Calculated properties

| compound | symmetry | case | theory | remark | result | experiment |
|---|---|---|---|---|---|---|
| Cd2YNbO6 | Cc | - | r²SCAN | doubtful | harmonic average of the effective mass of holes over crystal directions 5.194 m₀ | - |
| HfTaO4 | No. 14 | - | GGA-PBE | - | minimum distance from Ta to any other atom 2.040 Å | - |
| Ta5WC2N4 | No. 8 | - | GGA-PBEsol | - | DOS near EF (about ±0.4 eV) 0.148 states/eV per atom | - |
| SbAlPAs | P3m1 | - | GGA-PBEsol | - | density 3.996 g/cc; mean NN distance 2.474 Å; cell parameter a 3.931 Å; c-axis length 7.905 Å; mean bond length between the Sb site and its 4 nearest neighbours 2.807 Å | - |
| Na2CoGaF7 | No. 74 | - | r²SCAN | - | maximum site-projected spin moment 2.770 Bohr magnetons | - |
| ordered Pt2Ge1.5Si1.5 | No. 187 | +3% uniaxial strain along [11-20], other dimensions held | r²SCAN | - | DOS near EF (about ±0.2 eV) 0.327 states/eV per atom; elastic strain energy 9.127 meV/atom; uniaxial stress (tension positive) 5.754 GPa | - |
| MoPF | P-6m2 | - | vdW-DF | doubtful | maximum site-projected spin moment 0.461 Bohr magnetons | - |
| Sn2W2MoS10 | - | sheet | PET-MAD-S 1.6 (machine-learned potential) | - | formation energy per atom -0.52 eV/atom | - |
| AlB5As6 | No. 38 | - | LDA | - | DOS near EF (about ±0.4 eV) 0.061 states/eV per atom | - |
| SnSi2GeO8 | C2 | - | GGA-PBEsol | - | effective mass of electrons 0.58 m₀ | - |
| CSi5 | No. 44 | - | LDA | - | incompressibility 120 GPa | - |
| MgLu2Se4 | Fd-3m | - | PBE0 | - | calculated smallest direct gap 3.063 eV | - |
| Ga3Al2Sb5 | R3m | - | GGA-PBE | - | calculated bandgap 0.31 eV | Al0.4Ga0.6Sb (alloy, F-43m): band gap 1.16 eV (300 K, cast ingot, p-type 8.6e17 to 2.8e18 cm-3, optical) |
| B2 RuTa | Pm-3m | - | GGA-PBE | - | formation energy per atom -0.27 eV/atom | - |
| Al2GaBAs4 | No. 111 | +2.4% biaxial strain in the (001) plane, other dimensions held | LDA | - | effective mass of electrons 0.22 m₀ | - |
| CuPt-ordered In0.5Ga0.5As | - | -1% biaxial strain in the (0001) plane | GGA-PBEsol | - | lattice strain Δd/d0 of the (0001) planes 0.551 % | - |
| Mg3PAs | No. 67 | +1.2% uniaxial strain along [001] | PET-OMAD-S+D3(BJ) (machine-learned potential) | - | cell volume per atom 21.6 Å³/atom | - |
| WSe2 | - | sheet | rev-vdW-DF2 | - | electron affinity (EA) 3.60 eV | - |
| Ag2CuSn | No. 6 | - | MACE-MPA-0 (machine-learned potential) | - | cell volume per atom 17.8 Å³/atom | - |
| NiCu2Al | No. 10 | - | GGA-PBEsol | - | cell volume per atom 11.7 Å³/atom | - |
| monoclinic hafnium oxide | - | - | SevenNet-0+D3(BJ) (machine-learned potential) | - | energy relative to the fluorite phase -70.40 meV/atom | - |
| ordered PbS0.25Se0.75 | No. 139 | +0.75% uniaxial strain along [001] | PET-OMAD-S (machine-learned potential) | - | elastic strain energy 0.568 meV/atom; uniaxial stress (tension positive) 0.872 GPa | - |
| LaYO3 (lanthanum yttrium oxide) | No. 164 | -1.5% biaxial strain in the (0001) plane | PET-OMat-S (machine-learned potential) | - | elastic strain energy 5.409 meV/atom; average of the two in-plane principal stresses (tension taken as positive) -3.835 GPa | - |
| CdSiTe2 | P-6m2 | on the lattice of CdSiSe2 | LDA | doubtful | DOS near EF (about ±0.2 eV) 0.145 states/eV per atom | - |